Crystal; Space group; System; Theory; Remark; Result
bare Ru(0001) slab; -; "reaction Ru(EtCp)(dmpd) → C14H19Ru* + H* (by C-H scission; Ru(EtCp)(dmpd) = (2,4-dimethylpentadienyl)(ethylcyclopentadienyl)ruthenium) at a full inhibitor layer of acetic acid (bound by AcOH → C2H3O2* + ½ H2; 7.6 per nm²), surface cell area 1.57 nm², p = 10 Pa"; transition-state theory on rev-vdW-DF2//r2SCAN+rVV10; "not checked against measurements; from a constrained structure, not a true saddle; the final products' energy is unknown; the inhibitors move aside, over an unknown barrier; with estimated vibrations"; "lg(r_net / s⁻¹) per site, competing pathways excluded, T = 150 °C -41.0; lg(r_net / s⁻¹) per site, competing pathways excluded, T = 250 °C -33.4; lg(r_net / s⁻¹) per site, competing pathways excluded, T = 350 °C -28.2"
non-crystalline In–Ga–Zn oxide with [In]:[Ga]:[Zn] = 2:1:1; -; "O atom (neighbours Ga at 2.08 Å (which has 4 O), In at 2.10 Å (5 O), In at 2.14 Å (5 O), In at 2.35 Å (6 O); 2.44 Å from the defect) at an O vacancy holding two H (charge +1; as two H on metals; the missing O was bonded to 1 In, 1 Ga and 1 Zn; nearest metals Zn at 1.7 Å, Ga at 2.0 Å, In at 2.3 Å, Ga at 2.8 Å and Zn at 3.6 Å)"; LAK on r2SCAN geometries; "a learned potential made the glass; the structure isn't a minimum in HSE06; this form is never the stable one in HSE06"; "¹⁷O isotropic hyperfine coupling constant -24.6 MHz; smallest-magnitude principal value of the ¹⁷O hyperfine tensor -13.3 MHz; ¹⁷O hyperfine coupling Ayy (intermediate-magnitude principal value) -13.6 MHz; principal ¹⁷O HFCC (largest in magnitude) -46.9 MHz"
diamond-cubic Ge; -; B–O defect pair (B_{Ge}–O_{i}), expt. lattice, Q = -1; r2SCAN meta-GGA; -; "Bader charge of one Ge atom 2.3 Å from the defect center 0.12 e; Bader charge of one Ge atom 2.4 Å from the defect center 0.56 e; 2-atom average of the Ge net atomic charge (Bader) at 2.5 Å from the defect center 0.07 e; 4-atom average of the Ge net atomic charge (Bader) at 3.7 Å from the defect center -0.01 e; Bader charge of one Ge atom 3.9 Å from the defect center -0.03 e; 2-atom average of the Ge net atomic charge (Bader) at 4.2 Å from the defect center 0.01 e"
α-quartz SiO2; P3_221; H–O defect pair (H_{i}–O_{i}), μ_tot(q = 0) = 1 μB, μ_tot(q = -1) = 0 μB, q = -1 in a metastable atomic configuration; HISS; -; "ΔQ (0/-1) 4.38 amu^½ Å; maximum ionic displacement between the 0 and -1 charge states 0.50 angstrom"
5L WS2 (AbA/BaB/AbA/BaB/AbA stacking); -; stacking listed bottom to top, anions in uppercase; r2SCAN+rVV10; not checked against measurements; "conduction band edge at a fraction 0.53 of the path from Γ to K with respect to the vacuum level above the slab -4.104 eV; layer-projected weight of the conduction band minimum (CBM) on layer 1 from the bottom 8 %; layer-projected weight of the conduction band minimum (CBM) on layer 2 from the bottom 25 %; layer-projected weight of the conduction band minimum (CBM) on layer 3 from the bottom 33 %; layer-projected weight of the conduction band minimum (CBM) on layer 4 from the bottom 25 %; layer-projected weight of the conduction band minimum (CBM) on layer 5 from the bottom 8 %"
short-circuited metal-ferroelectric-metal capacitor with (001)-oriented Pca21 ZrO2 and RhAl(110) electrodes; -; 8 cation planes thick, CsCl-type RhAl strained to fit the film, abrupt single-domain model, polarization counted from cubic fluorite, at the interface that the polarization points away from; r2SCAN+rVV10; not checked against measurements; "distance between the film's outermost cation plane and the first electrode plane 2.85 angstrom; rumpling of the electrode's first atomic plane 0.33 angstrom; total Bader charge in the interface-side half of the electrode slab 4.03 e/nm²; ⟨q_Bader⟩ of the film's outermost O atoms -1.45 e; furthest extent of the film's oxygen beyond its last cation layer towards the electrode 1.81 angstrom"
exchange reaction SiH2Cl2(g) + BH3(g) → SiH3Cl(g) + BH2Cl(g); -; -; transition-state theory with Eckart tunneling on PBE0-D3(BJ)//ωB97X-D3(BJ); not checked against measurements; "common logarithm of the high-pressure limiting rate coefficient in cm³ molecule⁻¹ s⁻¹ at 100 °C -17.1; common logarithm of the high-pressure limiting rate coefficient in cm³ molecule⁻¹ s⁻¹ at 200 °C -16.3; common logarithm of the high-pressure limiting rate coefficient in cm³ molecule⁻¹ s⁻¹ at 300 °C -15.7; common logarithm of the high-pressure limiting rate coefficient in cm³ molecule⁻¹ s⁻¹ at 400 °C -15.3"
amorphous InGaZnO4 with a low mass density of 5.53 g cm⁻³; -; "O atom (bonded to 2 In and 2 Zn; 3.33 Å from the defect) at an O vacancy holding two H (charge +2; as one H on metal and a hydroxyl; the missing O was bonded to 1 In, 1 Ga and 1 Zn; nearest metals Zn at 1.9 Å, In at 2.1 Å, Ga at 2.7 Å, Zn at 3.4 Å and Zn at 3.4 Å)"; r2SCAN meta-GGA; "such values missed their lab check; a learned potential made the glass"; "NQCC C_Q for ¹⁷O -1.80 MHz; quadrupolar asymmetry 0.62"
alpha-Al2O3; R-3c; C–H defect pair (C_{O}–H_{i}), charge -1, atom: C with 1 H at 1.08 Å and 4 Al at 1.88 to 1.97 Å, part of the defect; HSE06 ΔSCF on r2SCAN geometries; such values missed their lab check; C 1s BE shift referenced to the carbon-on-aluminum defect with charge +1 -12.27 eV
cubic ScAl2; Fd-3m; migration of a lattice Sc atom into a neighboring V_Sc site, 3.27 Å hop along (0.25, 0.25, 0.25) in fractional coordinates; LAK + a wind-force scattering model; "the same calculation in r2SCAN missed its lab check; its sign is often wrong in transition metals"; K (= Z*w·ρ, j ∥ jump direction, negative along the electron flow) -295 uOhm cm
(Al, P) co-doped rutile TiO2 with 1 Al and 1 P on Ti sites in 8 formula units; -; lowest-energy config. found, stress σ = 0, s.g. P1; r2SCAN+rVV10; not checked against measurements; "effective co-ordination number of phosphorus 4; maximum phosphorus offset with respect to its site in the ideal structure 0.65 angstrom; average Al bond length 1.913 angstrom; min. Al bond length 1.854 angstrom; effective co-ordination number of aluminum 5.9; maximum aluminum offset with respect to its site in the ideal structure 0.06 angstrom"
the gas-phase oxidative addition Mo(CH2CHCH2)Cp(CO) + CH3OH → MoH(CH2CHCH2)(CH3O)Cp(CO); -; -; transition-state theory with Eckart tunneling on PW6B95-D3(BJ)//ωB97X-D3(BJ); "the same calculation in ωB97M-V missed its lab check on rates; part of the path wasn't followed, so the barrier may be higher; may be far slower at low pressure"; "common logarithm of the high-pressure limiting rate coefficient in cm³ molecule⁻¹ s⁻¹ at 100 °C -17.1; common logarithm of the high-pressure limiting rate coefficient in cm³ molecule⁻¹ s⁻¹ at 200 °C -16.7; common logarithm of the high-pressure limiting rate coefficient in cm³ molecule⁻¹ s⁻¹ at 300 °C -16.4; common logarithm of the high-pressure limiting rate coefficient in cm³ molecule⁻¹ s⁻¹ at 400 °C -16.2"